Calculated properties

r2SCAN on HSE06 geometries gives N on O's site next to N on O's site in monoclinic ZrO2 (space group P21/c) (charge +2, spin 1, on the O site with 3 Zr at a mean 2.09 Å and the O site with 3 Zr at a mean 2.09 Å, about C1 symmetry, nucleus: Zr with 6 O at 2.08 to 2.26 Å and 1 N at 2.29 Å, 3.04 Å from the atom with the most spin) (remark: the ground state is unsure; the isotropic part is numerically unsure by about 3 MHz; the isotropic part lacks core polarization; in a test radical the isotropic part was over 25% off the all-electron value) an a_iso(⁹¹Zr) of -20.2 MHz.